First-principles data

crystal & case & functional & remark & min. d(S–W), adsorbate S to surface W [Å] \\
\hline
MeSH adsorbed on W(110), with half a layer of O in threefold hollows (2×1) & coverage 0.88 per nm², intact & RPBE & at best metastable, as a reacted form is lower in r2SCAN+rVV10 & 2.49 \\